DFT results

When Rb4K6Tl5Cl15 in P4/mmm is calculated with r2SCAN+rVV10, the min ω_opt(Γ) is 8 1/cm and the highest phonon frequency at Γ with the non-analytical term correction is 201 1/cm. When KCu2TaS4 in P2 is calculated with r2SCAN+rVV10, the min ω_opt(Γ) is 85 1/cm and the highest phonon frequency at Γ with the non-analytical term correction is 436 1/cm. We ran r2SCAN+rVV10 on PbFCl-type PbIF and found that its min ω_opt(Γ) is 41 1/cm, its highest phonon frequency at Γ with the non-analytical term correction is 334 1/cm and its mean infrared-active phonon frequency is 49 1/cm. We ran r2SCAN+rVV10 on YBr₄O(ClO₂) in P1̄ and found that its min ω_opt(Γ) is 27 1/cm and its highest phonon frequency at Γ with the non-analytical term correction is 910 1/cm. When SnAs₂Se₄ in R3̄m is calculated with r2SCAN+rVV10, the min ω_opt(Γ) is -51 1/cm and the highest phonon frequency at Γ with the non-analytical term correction is 229 1/cm. When SiOSe in Cmc2₁ is calculated with r2SCAN+rVV10, the min ω_opt(Γ) is 94 1/cm and the highest phonon frequency at Γ with the non-analytical term correction is 1161 1/cm. When α-NaFeO2-type SrHfN₂ in R3̄m is calculated with r2SCAN+rVV10, the min ω_opt(Γ) is 92 1/cm, the highest phonon frequency at Γ with the non-analytical term correction is 620 1/cm and the mean infrared-active phonon frequency is 129 1/cm. We ran r2SCAN+D4 on ScOAt in Pmmn and found that its min ω_opt(Γ) is 26 1/cm and its highest phonon frequency at Γ with the non-analytical term correction is 549 1/cm. When KNaAl₂S₄ in I4̄ is calculated with r2SCAN+rVV10, the min ω_opt(Γ) is 82 1/cm, the highest phonon frequency at Γ with the non-analytical term correction is 526 1/cm and the mean infrared-active phonon frequency is 122 1/cm. We ran r2SCAN+rVV10 on HgPtS₂ in C2/m and found that its min ω_opt(Γ) is 59 1/cm and its highest phonon frequency at Γ with the non-analytical term correction is 368 1/cm. When Tl₃InCl₄ in Pmm2 is calculated with r2SCAN+rVV10, the min ω_opt(Γ) is 11 1/cm, the highest phonon frequency at Γ with the non-analytical term correction is 197 1/cm and the mean infrared-active phonon frequency is 28 1/cm. We ran r2SCAN+rVV10 on Rb₂PdSe₂ in Immm and found that its min ω_opt(Γ) is 55 1/cm and its highest phonon frequency at Γ with the non-analytical term correction is 244 1/cm.